First-principles data

According to r²SCAN+rVV10, a parallel bilayer of MgBr2 on SnSe2 in AbC BcA stacking (sites lettered from the bottom, anions in capitals, strained to a common lattice) (remark: not checked against measurements) has a stacking energy relative to AbC AbC of 2.63 meV per unit cell, a vertical separation between the closest atomic planes of neighboring layers of 3.306 Å, an out-of-plane potential difference (top minus bottom, in vacuum) of 103.3 mV, an ω_shear (rigid layers) of 13.4 1/cm, a LB mode frequency (rigid-layer approximation) of 27.9 1/cm and a net number of electrons transferred per unit area from the lower layer to the upper layer of -2.75 ×10¹² cm⁻².
According to r²SCAN+rVV10, a parallel bilayer of CdI2-type ZnBr2 on SnSe2 with its upper layer shifted 7/12 of the cell's long diagonal from AbC CaB stacking (strain-matched to a common lattice, stacking letters run upward with anion sites capitalized, AbC AbC falls at 1/3) (remark: not checked against measurements) has a stacking energy relative to AbC AbC of 10.72 meV per unit cell, a vertical separation between the closest atomic planes of neighboring layers of 3.348 Å and an out-of-plane potential difference (top minus bottom, in vacuum) of 80.0 mV.
At the r²SCAN+rVV10 level, the SnSSe/ZrSe2 heterobilayer (SnSSe on top, Se-Sn-S from the bottom) with the top layer slid 7/12 of the long cell diagonal from AbC CaB stacking (strain-matched to a common lattice, stacking letters run upward with anion sites capitalized, AbC AbC falls at 1/3) (remark: not checked against measurements) shows a stacking energy relative to AbC AbC of 19.98 meV per unit cell, a vertical separation between the closest atomic planes of neighboring layers of 3.242 Å and an out-of-plane potential difference (top minus bottom, in vacuum) of -326.4 mV.
At the r²SCAN+rVV10 level, the ZrSSe/ZrSe2 heterobilayer (ZrSSe on top, S-Zr-Se from the bottom) with the top layer slid 5/12 of the long cell diagonal from AbC CaB stacking (strain-matched to a common lattice, stacking letters run upward with anion sites capitalized, AbC AbC falls at 1/3) (remark: not checked against measurements) shows a stacking energy relative to AbC AbC of 11.82 meV per unit cell, a vertical separation between the closest atomic planes of neighboring layers of 3.118 Å and an out-of-plane potential difference (top minus bottom, in vacuum) of -69.1 mV.
According to r²SCAN+rVV10, a parallel bilayer of MgCl2 on ZrS2 with its upper layer shifted 5/12 of the cell's long diagonal from AbC CaB stacking (strain-matched to a common lattice, stacking letters run upward with anion sites capitalized, AbC AbC falls at 1/3) (remark: not checked against measurements) has a stacking energy relative to AbC AbC of 7.56 meV per unit cell, a vertical separation between the closest atomic planes of neighboring layers of 3.149 Å and an out-of-plane potential difference (top minus bottom, in vacuum) of 91.1 mV.
According to optB86b-vdW, an AbC BcA-stacked parallel MgCl2-on-PtS2 heterobilayer (stacking listed bottom to top, anions in uppercase, layers strained to a common in-plane lattice constant) (remark: not checked against measurements) has a stacking energy relative to AbC AbC of 2.34 meV per unit cell, a vertical separation between the closest atomic planes of neighboring layers of 3.095 Å, an out-of-plane potential difference (top minus bottom, in vacuum) of 145.7 mV, an ω_shear (rigid layers) of 18.1 1/cm and a LB mode frequency (rigid-layer approximation) of 37.4 1/cm.
According to r²SCAN+rVV10, PtSSe (S-Pt-Se upward) on PtS2, AbC CaB stacked heterobilayer (stacking listed bottom to top, anions in uppercase, layers strained to a common in-plane lattice constant) (remark: not checked against measurements) has a stacking energy relative to AbC AbC of 114.38 meV per unit cell, a vertical separation between the closest atomic planes of neighboring layers of 3.698 Å and an out-of-plane potential difference (top minus bottom, in vacuum) of 719.1 mV.
At the rev-vdW-DF2 level, a bilayer of ZrSSe (S-Zr-Se from the bottom) on PtSe2 midway between AbC AbC and AbC BcA stacking (sites lettered from the bottom, anions in capitals, strained to a common lattice) (remark: not checked against measurements; sensitive to the choice of valence shells) shows a stacking energy relative to AbC AbC of 31.07 meV per unit cell and a vertical separation between the closest atomic planes of neighboring layers of 3.066 Å.